formula  symmetry  method  remark  ΔH_mix relative to BaO (Fm-3m) and SrO (Fm-3m) [meV/atom]
cubic ordered Ba0.75Sr0.25O  #221  r2SCAN meta-GGA  doubtful: it includes the strain energy of another functional's geometry  41.81